{"compound": "PbSi₂Ge₃", "space_group": "C222", "method": "r²SCAN", "calculated band gap [eV]": 0.0}
{"compound": "ordered CdS₀.₅Se₀.₅", "space_group": "P3m1", "system": "uniaxially strained by +1.5% along [0001], zero transverse strain", "method": "HSE06@PBE", "calculated band gap [eV]": 1.4}
{"compound": "ordered Cd₀.₅Zn₀.₅S", "space_group": "P3m1", "system": "(0001) in-plane biaxial strain of +4.5%", "method": "GW (G0W0@PBE)", "calculated band gap [eV]": 2.0}
{"compound": "Sc₂YN₃", "space_group": "P3̄m1", "method": "PW91", "calculated band gap [eV]": 0.0}
{"compound": "KRbFBr", "space_group": "Pmmm", "method": "HSE06@PBE", "calculated band gap [eV]": 5.8}
{"compound": "AlGa₅N₆", "space_group": "R3", "method": "GGA-PBEsol", "calculated band gap [eV]": 2.3}
{"compound": "InCuCl₄", "space_group": "P2/m", "system": "at a pressure of 4 GPa", "method": "B3LYP", "calculated band gap [eV]": 2.5}
{"compound": "Sn3PbGe4Si4", "space_group": "Cm", "system": "-1% uniaxial strain along [010]", "method": "vdW-DF-C09", "calculated band gap [eV]": 0.0}